Compound & Space group & Case & Theory & Remark & Lowest principal elastic dipole moment at charge +3 and E_F = E_v (positive sign: defect expands the lattice) [eV] & Middle eigenvalue of the elastic dipole tensor, charge state +3, E_F at the valence band maximum (positive for lattice expansion) [eV] & Elastic dipole tensor, max. principal value (q = +3, E_F at VBM, > 0 for expansion) [eV] \\
\hline
InGaZnO4 & No. 10 & silicon-vacancy pair (Si_Ga–V_O), cation-ordered structure, lowest-energy configuration for each charge state & r2SCAN & the pair may not be bound; not checked against measurements & -3.2 & 5.6 & 18.9 \\